First-principles data

When a two-dimensional crystal of In2TeS is calculated with PET-OMAD-S (machine-learned potential), the enthalpy of mixing from the two-dimensional end members InS and InTe of the same structure type is 3.513 meV atom⁻¹.